DFT results

[MACE-MPA-0 (machine-learned potential)] HfTiC₂ in P4/mmm: bulk modulus = 245 GPa